DFT results

compound; method; remark; d_min(adatom–Si) at the saddle point of the lowest-energy hopping path [Å]; elevation above the unadsorbed surface's outermost atom at the activated state of the easiest hop [Å]; adatom local spin magnetic moment, magnitude, by Hirshfeld analysis at the saddle of the minimum-barrier hop [μ_B]
a single W adatom on Si(111), with one F on each top Si atom; r²SCAN+rVV10; "a lower site may have been missed; an idealized termination"; 2.38; -0.09; 3.20